DFT results

| Compound | Space group | System | Theory | Result |
|---|---|---|---|---|
| GeO4Zr | P4/nbm | - | rigid-ion Morse (force field) | lowest q = 0 optical phonon frequency ν_opt (minus sign if imaginary) 145.6 cm⁻¹ |
| tantalum phosphide (TaP) | P-6m2 | +2.4% biaxial strain in (0001), no Poisson relaxation | PET-OMat-S (machine-learned potential) | lowest q = 0 optical phonon frequency ν_opt (minus sign if imaginary) 310.8 cm⁻¹ |
| ordered MgS0.5Se0.5 | P-4m2 | uniaxially strained by +1.6% along [001], zero transverse strain | PBEsol | lowest q = 0 optical phonon frequency ν_opt (minus sign if imaginary) 97.92 cm⁻¹; relative permittivity ε_r (electronic contribution, averaged over directions) 4.436; long-wavelength refractive index n_∞ averaged over polarisation directions 2.106; Δn (n_e − n_o) 0.002 |
| GeMg2O6Sn | R3 | - | SevenNet-l3i5+D3(BJ) (machine-learned potential) | lowest q = 0 optical phonon frequency ν_opt (minus sign if imaginary) 198.6 cm⁻¹ |